Simulation summary

1. C on S's site in free-standing monolayer SnS (puckered): hybrid DFT (HSE06) (remark: such values missed their lab check) transition level above valence band (+1/0) 0.43 eV, transition level below conduction band (+1/0) 1.80 eV, transition level relative to the vacuum level (+1/0) -4.78 eV
2. dissociation step N<sub>2</sub>(a) → 2 N(a) over Mo(110) with an adlayer of 5.3 CN per nm², slab area 1.12 × 10⁻¹⁴ cm² per cell: optB88-vdW//rev-vdW-DF2 (remark: the same calculation in rev-vdW-DF2 missed its lab check on clean surfaces' barriers; the layer rearranges into a higher form than its reference, and a lower one may exist) activation barrier from the adsorbed reactant 0.73 eV, reverse activation barrier from the separately adsorbed products 2.77 eV, energy of the transition state less that on the clean surface, both relative to the gas 1.08 eV
3. α-silicon nitride, P<sub>Si</sub> defect, 6c site, 4-fold coordinated by nitrogen, average site–N distance 1.73 Å: hybrid DFT (HSE06) (remark: the host's gap may be too narrow; this method missed its lab check) transition level above valence band (+1/-1) 4.25 eV, transition level below conduction band (+1/-1) 1.88 eV
4. AgAuZn2 (Fm-3m): DFT (r2SCAN) (remark: not checked against measurements) share of the projected density of states at the Fermi level (Ag s orbitals) 10 %, share of the projected density of states at the Fermi level (Ag p orbitals) 10 %, share of the projected density of states at the Fermi level (Ag d orbitals) 5 %, share of the projected density of states at the Fermi level (Au s orbitals) 10 %, share of the projected density of states at the Fermi level (Au p orbitals) 13 %, share of the projected density of states at the Fermi level (Au d orbitals) 7 %
5. H interstitial in amorphous InGaZnO<sub>4</sub> (cooling rate 270 K/ps), 168-atom supercell, sample 8: HISS + transition-state theory with r2SCAN prefactors (remark: a learned potential made the glass; the activation energy is too high, to judge by measurements; the highest saddle's energy is only estimated) activation energy of the defect's diffusivity (charge +1, 100 to 400 °C) 1.24 eV, log10 of the diffusivity's Arrhenius prefactor in cm²/s (charge +1, 100 to 400 °C) -0.9
6. native oxide of molybdenum, modeled as amorphous MoO<sub>3</sub> with 4.1 OH per nm², reaction O-H* + SiMe3(NMe2) → O-SiMe3* + HNMe2 (SiMe3(NMe2) = (dimethylamino)trimethylsilane), 1.46 nm² of surface per supercell: HSE06-D3(BJ)//r2SCAN+rVV10 (remark: r2SCAN+rVV10 missed its lab check on barriers; from a constrained structure, not a true saddle; one patch of a glass that a learned potential made) transition-state energy (relative to the separated reactants) -0.38 eV
7. SiClI<sub>3</sub>/HfSi(210) (Si termination, lattice parameters b < c < a): detailed balance with unit sticking on r2SCAN+rVV10//rev-vdW-DF2 (remark: the same calculation in rev-vdW-DF2 missed its lab check on binding energies; an adsorbate has partly split; a pose with a barely broken bond is lower; some starts fell apart, so it may be short-lived) log10 of the desorption rate constant in s⁻¹ (200 °C) -12.9, log10 of the desorption rate constant in s⁻¹ (300 °C) -7.8, log10 of the desorption rate constant in s⁻¹ (400 °C) -4.2
8. model Ru native oxide: disordered RuO<sub>2</sub> overlayer on Ru(0001), 3.8 OH per nm², reaction HfCl4 → HfCl3* + Cl*, 1.57 nm² slab cell, gas phase at 10 Pa: transition-state theory on rev-vdW-DF2//r2SCAN+rVV10 (remark: this method missed its lab check on sticking probabilities; from a constrained structure, not a true saddle; includes a change of the surface's moments; its electronic state is in doubt; one patch of a glass that a learned potential made; with estimated vibrations) Arrhenius activation energy of the reaction from the adsorbed state (250 °C) 0.02 eV, log10 of the rate constant of the reaction from the adsorbed state in s⁻¹ (250 °C) 11.6, log10 of the forward rate per site in s⁻¹, ignoring the reverse reaction (250 °C) 4.1
9. gas-phase EI fragmentation pathway V(OH)<sub>3</sub> + e⁻ → [V(OH)<sub>2</sub>]⁺ + OH + 2e⁻: PBE0-D3(BJ)//ωB97X-D3(BJ) (remark: not checked against measurements) thermochemical threshold energy at 0 K 11.43 eV
10. adsorbate-free Cu(100) surface, ordered monolayer of the thiol C11H24S (R-SH → RS* + ½ H2, R = undecyl), 3.94 × 10¹⁴ molecules/cm², 1 per cell: optB88-vdW on rev-vdW-DF2 geometries (remark: not checked against measurements; noisy by about 0.05 eV) work function of the uncoated surface 4.84 eV
11. clean (-111)-oriented slab of monoclinic HfO<sub>2</sub>, reaction Hf(CF3COO)3* + CF3COOH(g) → Hf(CF3COO)4* + H* (on O) at a top Hf atom (originally bonded to 6 O), periodic surface cell, 1.31 nm² in area: RPBE//r2SCAN+rVV10 (remark: not checked against measurements; a state may be metastable) reaction energy of the ligand's uptake 0.46 eV
12. the gas-phase reaction [Y(NH2)3]2 → 2 Y(NH2)3: a collision-limit estimate on CCSD(T)//PBE0-D3(BJ) (remark: not checked against measurements) log10 of an upper bound on the high-pressure rate constant in s⁻¹ (200 °C) -12.0, log10 of an upper bound on the high-pressure rate constant in s⁻¹ (300 °C) -6.4, log10 of an upper bound on the high-pressure rate constant in s⁻¹ (400 °C) -2.5
13. amorphous SiO<sub>2</sub> with 4.1 OH/nm², reaction O-H* + InCp → O-In* + CpH (InCp = (cyclopentadienyl)indium) at a full inhibitor layer of (dimethylamino)trimethylsilane (bound by SiMe3(NMe2) + H* → SiC3H9* + C2H7N; 2.8 per nm²), less one molecule per cell,, 1.45 nm² slab cell, gas phase at 10 Pa: transition-state theory on optB88-vdW//r2SCAN+rVV10 (remark: not checked against measurements; one patch of a glass that a learned potential made; the slab has a lower form; with estimated vibrations) Arrhenius activation energy of the reaction from the adsorbed state (250 °C) 0.72 eV, log10 of the rate constant of the reaction from the adsorbed state in s⁻¹ (250 °C) 5.9, log10 of the reverse rate constant in s⁻¹ (250 °C) 6.9, Arrhenius activation energy of desorption of the gaseous product (250 °C) 0.55 eV, log10 of the rate constant of desorption of the gaseous product in s⁻¹ (250 °C) 10.5, log10 of the reaction probability per collision (250 °C) -4.0
14. phosphosilicate glass (P/Si molar ratio 0.125, simulated as Si<sub>32</sub>P<sub>4</sub>O<sub>74</sub>), one NH3 molecule, single-cell bottleneck in a ring containing 8 silicon and 8 oxygen atoms, center-to-nearest-atom distance 1.89 Å in the pristine glass, closest approach 1.95 Å between H and O, evaluated at the transition state: r2SCAN+rVV10 (remark: the glass is a bond-switching model; a lower path may be missing) Bader charge of the molecule 0.04 e, longest bond length in the molecule 1.021 Å, largest displacement of an atom of the glass 0.80 Å, strain energy of the glass 1.11 eV
15. transition state in the aqueous cleavage of the In-N bond of In(OH)2(H2O)-NHIn(OH)2(H2O) (a cluster model of InN) by water, 3 further explicit waters, in pure water, hydrolysis; at this point: In-N breaks: ωB97M-V/SMD//B3LYP-D4 In-N Wiberg bond order (bond to the leaving group) 0.08, intrinsic atomic orbital charge on the central In 1.58 e, intrinsic atomic orbital charge on the leaving N -1.02 e
16. Mo (single atom) / free-standing 1L h-BN with tetravacancy (1 N + 3 adjacent atoms missing): rev-vdW-DF2 on r2SCAN+rVV10 geometries (remark: the same calculation in r2SCAN+rVV10 missed its lab check) binding energy (at its deepest site, against the free atom, positive if bound) 9.66 eV, energy relative to an adatom on the pristine sheet (at its deepest site) -9.40 eV
17. gas-phase reaction ReO3(OiPr) → ReO3H + Me2CO: r2SCAN-D4//PBE0-D3(BJ) (remark: not checked against measurements) reaction enthalpy at 298 K 143.4 kJ/mol
18. FSG dielectric (SiOF) with [F] = 7 at.% (Si<sub>36</sub>F<sub>8</sub>O<sub>68</sub>), reaction Si-O + HCl → Si-Cl + H-O of one molecule with one Si-O bond, at one 1.59 Å bond picked as typical, with the attacked Si bonded to 1 F and 3 O, and the leaving O to 2 Si at an angle of 153° to the bond, with the molecule beside it, before it reacts: r2SCAN+rVV10 (remark: the glass is a bond-switching model) Bader charge of the attacked Si 3.28 e, Bader charge of the leaving O -1.64 e, Bader charge of the molecule's Cl -0.34 e, Bader charge of the transferred H 0.34 e
19. charge-compensated Y/Si co-doped polar orthorhombic HfO<sub>2</sub> (Pca2_1) with Y on 6.25% and Si on 3.12% of cation sites and vacancies on 1.56% of O sites, fully relaxed Hf<sub>29</sub>Y<sub>2</sub>SiO<sub>63</sub> supercell, one special quasi-random structure: r2SCAN+rVV10 volume per cation site 33.43 Å³, mean polar displacement of the anions from their fluorite sites 0.254 Å
20. solid Ni(S2CNEt2)2, molecular crystal, space group P21/c, 2 formula units per primitive cell: r2SCAN-D4//rev-vdW-DF2 (remark: the same calculation in rev-vdW-DF2 missed its lab check on differences between like compounds) static sublimation energy (no vibrations) 153.7 kJ/mol, sublimation enthalpy at 298 K 150.5 kJ/mol, D4 dispersion part of the static sublimation energy 82.4 kJ/mol
21. 2×2-reconstructed InN(0001) surface with N adatoms and H coverage, reaction Mg(C5H5)2(g) + H* → MgC5H5* + C5H6(g) (exchange with a surface group; the molecule's C atom bonds to the surface group's H atom, and the rest of the molecule stays on the surface) at a surface N adatom, slab model with a 1.30 nm² lateral cell: rev-vdW-DF2//r2SCAN+rVV10 (remark: not checked against measurements) adsorption energy before reaction (negative if bound) -0.96 eV, reaction energy (from the separated reactants to the separated products) 0.60 eV, reaction energy (from the separated reactants to the adsorbed products, before desorption) 0.06 eV, desorption energy of the gaseous product 0.54 eV
22. fluorinated In<sub>2</sub>O<sub>3</sub>(111) (bixbyite), 3.4 bridging F per nm², after replacing each of 2.3 O per nm² with 2 F, reaction O(surface) + 2 HF(g) → 2 F(surface) + H2O(g), periodic surface cell, 1.78 nm² in area: HSE06//r2SCAN+rVV10 (remark: not checked against measurements; a rebuilt layer, which a real surface needn't reach) mean reaction energy (from zero up to this coverage) -1.20 eV, mean reaction energy (from 1.7 per nm² up to this coverage) -1.14 eV
23. Gd-doped rocksalt Al<sub>0.83</sub>Sc<sub>0.17</sub>N with 12.5% of the cation sites substituted, fully relaxed Al<sub>34</sub>Sc<sub>8</sub>Gd<sub>6</sub>N<sub>48</sub> supercell, one special quasi-random structure: r2SCAN+rVV10 (remark: not checked against measurements) lattice constant a 4.297 Å
24. gaseous FeF3⁺, quintet, cation of: iron trifluoride: ωB97X-D3(BJ) zero-point energy 0.193 eV